{"formula": "polar o-Hf0.5Zr0.5O2 with 6.25% of the cations replaced by Ge", "case": "(111) film, -1% biaxial strain, Hf15Zr15Ge2O64 SQS cell, homogeneous polarization switching via the tetragonal phase", "xc": "r²SCAN+rVV10", "remark": "the tetragonal structure is distorted", "volume per cation site (at the transition state) [Å³]": 33.38, "computed band gap (at the transition state) [eV]": 4.6}